pristine monoclinic ZrO2(-111), surface Zr atom (bonded to 6 O, and to Cl of the adsorbate; 1.3 Å below the adsorbate-free surface's top heavy atom; one of 2 alike) beside reacted Cl2 (split into Cl (on O) and Cl (on Zr)), coverage 0.75 per nm²; r2SCAN ΔSCF on r2SCAN+rVV10 geometries (remark: its lab check passed, but had no case like this; other products may be lower; less sure for a transition metal in a compound); Zr 3d5/2 CLS relative to the substrate component 0.08 eV; Zr 3d5/2 XPS shift due to initial-state effects, measured from the substrate's own peak 0.07 eV; final-state relaxation term in BE(Zr 3d5/2) − BE(substrate Zr 3d5/2) 0.01 eV